DFT results

compound & symmetry & system & theory & remark & formation energy in the +2 charge state with the Fermi level at the valence band maximum [eV] & formation energy ΔE$_{f}$ with the Fermi level at the center of the bandgap [eV] \\
\hline
In4AsP3 & P-43m & interstitial Mn, an ordered alloy, in the growth that favours it most, with chemical potentials relative to the elements of -0.64 eV for Mn & r²SCAN+rVV10 with HSE06 band edges & a lower state may be missing; not checked against measurements & -0.09 & 1.06 \\